Computed values

Y2BiO2 (I4/mmm), (001) in-plane biaxial strain of +1.5%, no out-of-plane cell relaxation by PBE -> calculated VBM–CBM gap 0.00 eV [measured: unstrained Y2BiO2 (I4/mmm): band gap = 0 eV (a metal, no gap)]
ZrMoN2 (R-3m), lattice fixed to that of TiMoN2 by PBE -> density of states N(E) averaged over approximately EF ± 0.2 eV 0.427 states/eV per atom, average band velocity magnitude at EF 6.321 10⁵ m/s